Compound, Space group, System, Theory, Result
BaCoSe2O6, Pnma, temp. 300 K, r²SCAN+U, lattice thermal conductivity (κl) along [100] 1.4 W m⁻¹ K⁻¹; phonon thermal conductivity along b 2.3 W m⁻¹ K⁻¹; phonon thermal conductivity parallel to c 1.4 W m⁻¹ K⁻¹
BiSiTe3, P-31m, temp. 600 K, r²SCAN+rVV10, lattice thermal conductivity (κl) along [100] 1.4 W m⁻¹ K⁻¹; phonon thermal conductivity along b 1.4 W m⁻¹ K⁻¹; phonon thermal conductivity parallel to c 0.48 W m⁻¹ K⁻¹
Sr5Te4Se, I4/mmm, temp. 600 K, r²SCAN+rVV10, lattice heat conductivity 2.9 W m⁻¹ K⁻¹; isotopically pure lattice thermal conductivity 3.0 W m⁻¹ K⁻¹; lattice thermal conductivity including grain-boundary scattering (100 nm grains) 2.3 W m⁻¹ K⁻¹; lattice contribution to the thermal diffusivity 2.6 mm²/s; CV 1.15 MJ/(m³ K); heat-capacity-weighted phonon–phonon linewidth in per cent of frequency 3.2
Ca2Nb2O7, P21, at 300 K, r2SCAN meta-GGA, lattice heat conductivity 2.4 W m⁻¹ K⁻¹; isotopically pure lattice thermal conductivity 2.4 W m⁻¹ K⁻¹; lattice thermal conductivity including grain-boundary scattering (100 nm grains) 2.0 W m⁻¹ K⁻¹; lattice contribution to the thermal diffusivity 0.95 mm²/s; CV 2.52 MJ/(m³ K); heat-capacity-weighted phonon–phonon linewidth in per cent of frequency 2.9